When wurtzite Al0.75Sc0.25N with Zn on 4.17% of the cation sites and Zr on 4.17% of the cation sites (stress-free, one quasi-random Al32Sc12Zr2Zn2N48 cell, uniform polarization reversal through the layered hexagonal structure) is calculated with r²SCAN+rVV10 (remark: this method missed its lab check; real films switch at far lower fields), the intrinsic coercive field from max. dE/dP along the path, forward switching is 14.0 MV/cm and the intrinsic coercive field from the maximum slope of the switching path, backward is 13.4 MV/cm.